Simulation summary

chd adsorbed on Mo(110) precovered with 2.3 acac per nm², 1.75 nm² cell, acac: acetylacetonate, chd: 1,3-cyclohexadiene / RPBE//rev-vdW-DF2 (remark: the same calculation in rev-vdW-DF2 missed its lab check on clean surfaces; the layer has a lower arrangement that the search missed; the clean surface's cell may differ in width) / adsorption energy difference from the bare surface (positive if weaker) 1.89 eV